a free-standing (011) film of 8 cation layers cut from polar orthorhombic (Pca21) HfO2 (polar axis c, with 1 × (OH⁻ added on the positive face and H⁺ added on the negative face) per 37 Å² cell) was studied in one-shot HSE06 on r2SCAN+rVV10 orbitals and geometries (remark: not checked against measurements; the bare film is only metastable; sensitive to the arrangement of H), where its IE shift vs. bare film (from bulk Ev, avg. of both faces) equals 0.48 eV.